Computed values

formula, case, method, remark, min E_seg vs. substitutional solute in bulk CoSi₂ (E_seg < 0: segregation favored) [eV]
Mn substituting for Si at the coincidence interface of Si-terminated CoSi2(111) with Ta-terminated WC-type TaN(0001), "one solute atom per 0.86 nm², matched at 7:12 surface cells, rotated by 10.9°, TaN strained by -2.2% and -2.2%", RPBE, "not checked against measurements; an idealized interface, with no sites tried inside the TaN", -0.18
S substituting for Co at the coincidence interface of Si-terminated CoSi2(111) with Si-terminated 3C-SiC(111), "one solute atom per 1.10 nm², matched at 9:13 surface cells, rotated by 13.9°, SiC strained by 1.5% and 1.5%", DFT-PBEsol, "not checked against measurements; an idealized interface, with no sites tried inside the SiC", -0.43